Crystal; Space group; System; Method; Remark; Result
Ru; No. 194; freestanding (10-10) thin film (t = 1.17 nm), ordered oxygen adlayer of 8.7 atoms per nm² on top of a slab of 10 atomic layers, each face cut at a plane of ruthenium 0.78 Å above the next plane; DFT (r2SCAN); magnetic here, unlike the bulk, perhaps spuriously; "vertical distance of oxygen above the slab's uppermost atom 0.97 Å; shortest O–Ru adsorbate–substrate distance 2.00 Å"
NiSi2; No. 225; freestanding (111) thin film (t = 0.62 nm), atomic layers: 6, termination: Si on Ni (both surfaces), as-cut outer layer spacing: 0.78 Å, adsorbate: O (ordered, top surface), coverage: 8 atoms/nm²; DFT (r2SCAN); -; "vertical distance of oxygen above the slab's uppermost atom 1.02 Å; shortest O–Si adsorbate–substrate distance 1.59 Å"
MoSi2; I4/mmm; free-standing 1.13 nm thick (110) film, 5 atomic layers, with 5.6 O atoms/nm² adsorbed in an ordered layer on the top face; DFT (r2SCAN); -; "vertical distance of oxygen above the slab's uppermost atom 1.18 Å; shortest O–Si adsorbate–substrate distance 1.81 Å; shortest O–Mo adsorbate–substrate distance 2.23 Å"
Cu; No. 225; freestanding (100) thin film (t = 1.07 nm), 6-atomic-layer slab, ordered O adsorption on the top side at a coverage of 7.8 × 10¹⁴ atoms/cm²; DFT (r2SCAN); -; "vertical distance of oxygen above the slab's uppermost atom 0.70 Å; shortest O–Cu adsorbate–substrate distance 1.92 Å"